DFT results

Compound  Case  Functional  Remark  Initial-state O 1s binding energy relative to the average for oxygen in the defect-free film [eV]  ΔE_B(O 1s, initial state) with respect to the same site in the defect-free cell [eV]
a-InGaZnO4 obtained at a quenching rate of 270 K ps⁻¹  O atom (bonded to 1 In, 1 Ga and 1 Zn; 2.45 Å from the defect) at an O vacancy holding two H (charge 0; as two H on metals; the missing O was bonded to 2 In and 2 Zn; nearest metals Zn at 1.8 Å, Zn at 2.0 Å, In at 2.2 Å, Ga at 3.4 Å and Ga at 3.5 Å)  DFT-r2SCAN  not checked against measurements; a learned potential made the glass; includes a lasting rearrangement of the glass; with the core hole its sign may differ  -0.52  -0.35